Simulation summary

antipolar Pbca HfO2 co-doped with 12.5% Al and 6.25% Ti on the cation sublattice and charge-compensated by 3.12% vacancies on the O sublattice, no applied stress, one SQS realization with cell contents Hf26Al4Ti2O62 | r2SCAN+rVV10 | average volume per cation: 31.83 Å³
the reaction Al(CH3)2Cl2* + NiCl* → Al(CH3)Cl2* + Ni(CH3)Cl* on Al/Ni-terminated NiAl(110) | r2SCAN+rVV10//rev-vdW-DF2 (remark: the same calculation in rev-vdW-DF2 missed its lab check; only an estimate, as no saddle converged) | ETS − EIS, with the reactants adsorbed separately as the initial state: 0.63 eV
Br atom loss from gas-phase NbBr3⁻ to give NbBr2⁻ | ωB97M-V//ωB97X-D3(BJ) (remark: not checked against measurements; a ground state's spin is unsure) | dissociation energy at 0 K: 4.32 eV
gas-phase oxygen atom transfer reaction Ni(CO)3 + N2O → NiO(CO)3 + N2 | PBE0-D3(BJ)//ωB97X-D3(BJ) (remark: the same calculation in ωB97M-V missed its lab check on activation energies; a far lower saddle may exist) | Δ‡H at 298 K (triplet PES, referenced to separated reactants): 199.9 kJ mol⁻¹